Simulation summary

compound, symmetry, method, result
zinc neptunium fluoride ZnNpF₆, Fm3̄m, r2SCAN+U, on-site magnetic moment m_Np 2.58 Bohr magnetons
molybdenum iron germanide MoFe₁₄Ge, Cmmm, r²SCAN, on-site magnetic moment m_Mo -0.59 Bohr magnetons; on-site magnetic moment m_Ge -0.08 Bohr magnetons
Br₃K₄N₂, C2/c, r2SCAN+rVV10, on-site magnetic moment m_N 0.15 Bohr magnetons
Cu2AuF8, C2/m, r2SCAN+U+rVV10, on-site magnetic moment m_Cu 0.56 Bohr magnetons; on-site magnetic moment m_Au -0.06 Bohr magnetons
Ni-Pt-Au compound Ni₂Pt₈Au, C2/m, r²SCAN, on-site magnetic moment m_Ni 1.15 Bohr magnetons; on-site magnetic moment m_Au 0.03 Bohr magnetons
titanium bismuth antimonide Ti₄BiSb, I4mm, r²SCAN, on-site magnetic moment m_Bi -0.04 Bohr magnetons
V4FeNi15, P4/mmm, r²SCAN, on-site magnetic moment m_Fe 3.29 Bohr magnetons
Cs2BaNpF8, I-4m2, r2SCAN+U, on-site magnetic moment m_Np 2.66 Bohr magnetons
rubidium lanthanum osmium oxide Rb₂LaOsO₆, Fm3̄m, r²SCAN, on-site magnetic moment m_Os 0.40 Bohr magnetons
Li3Mg2PdO6, C2/m, r²SCAN, on-site magnetic moment m_Pd 0.27 Bohr magnetons
sodium zirconium fluoride NaZr₂F₈, C2/m, r²SCAN, on-site magnetic moment m_Zr 0.24 Bohr magnetons
VWSe4, P-6m2, r2SCAN+rVV10, on-site magnetic moment m_V 1.03 Bohr magnetons